Compound  Case  Theory  Forward barrier Ea,fwd, referenced to the adsorbed reactant [eV]  ETS relative to the gas-phase reactant [eV]
reaction HMe-amd* → Me-amd* + H* on Ni/Si-terminated NiSi(111)  HMe-amd: N,N'-dimethylacetamidine, Me-amd: N,N'-dimethylacetamidinate  RPBE//rev-vdW-DF2  0.79  -0.16